At the r2SCAN+rVV10 level, a (010)-oriented Cs2SiAs2 surface (#72) (Cs-terminated, with As beneath) shows an outer atoms move out from slab middle (Cs) of 0.05 Å.